Simulation summary

At the r2SCAN+rVV10 level, orthorhombic Si2N2O(010)/hexagonal WSe2(0001) shows a work of separation per unit area of 0.282 J/m², a shortest distance across the interface of 3.14 Å and an interface dipole of 0.256 eV.

At the r2SCAN+rVV10 level, rhombohedral KLaO2(10-14)/cubic Si(110), lattice match 2 shows a work of separation per unit area of 0.836 J/m², a shortest distance across the interface of 1.63 Å and an interface dipole of -2.48 eV.